Simulation summary

Formula  Theory  Remark  Valence-band edge of the film above that of the substrate [eV]  Conduction-band edge of the film above that of the substrate [eV]
KTbS2 (0001)/hexagonal MoTe2 (0001) interface  r2SCAN+rVV10 with HSE06 band edges  4f levels left out  0.728  2.66
SnS2 (0001)/cubic BN (110) interface  r2SCAN+rVV10 with HSE06 band edges  -  0.681  -2.83
Ibam SiSe2(010) on I-42d AgAlSe2(101)  r2SCAN+rVV10 with HSE06 band edges  -  -0.631  -0.287
SiSe2 (010)/GaAs (110) interface  r2SCAN+rVV10 with HSE06 band edges  -  -1.08  0.273
cubic GeTe (100)/SrNiF6 (11-20) interface  r2SCAN+rVV10 with HSE06 band edges  -  3.67  0.119
Fm-3m PbTe(110) on P2/c MgWO4(010), fit 2  r2SCAN+rVV10 with HSE06 band edges  -  3.18  -1.25
CaNb2O6 (100)/WSe2 (0001) interface  r2SCAN+rVV10 with HSE06 band edges  -  0.363  4.23
KBr (100)/KO (010) interface  r2SCAN+rVV10 with HSE06 band edges  -  -2.12  -0.845